Within rVV10, Bi3SbP4S4 in P1 is found to have a formation energy per atom of -0.12 eV atom⁻¹.